DFT results

a-SiO2 (4.1 OH/nm²), reaction O-H* + Hf(MeCp)2Me(OMe) → O-Hf(MeCp)2(OMe)* + CH4 (Hf(MeCp)2Me(OMe) = methoxo(methyl)bis(methylcyclopentadienyl)hafnium) at a full inhibitor layer of butylphosphonic acid (bound by BuPO3H2 + OH* → PC4H10O3* + H2O; 3.4 per nm²), 1.45 nm² supercell, gas pressure 10 Pa by transition-state theory on r2SCAN+rVV10 (remark: not checked against measurements; from a constrained structure, not a true saddle; one patch of a glass that a learned potential made; the final products' energy is unknown; the slab has a lower form; with estimated vibrations) => log10 of the net rate per site in s⁻¹, ignoring competing reactions (150 °C) -48.0, log10 of the net rate per site in s⁻¹, ignoring competing reactions (250 °C) -39.6, log10 of the net rate per site in s⁻¹, ignoring competing reactions (350 °C) -33.8